{"compound": "YV6W", "space_group": "P2_1/m", "method": "r2SCAN", "remark": "the magnetic order is undecided", "net spin moment [μ_B/atom]": 0.2}
{"compound": "CaTiAs2", "space_group": "R-3m", "method": "r2SCAN", "mass per unit volume [g/cm^3]": 4.66, "cohesive energy of the solid [eV/atom]": 4.31, "density of states at the Fermi energy [per eV per atom]": 0.202}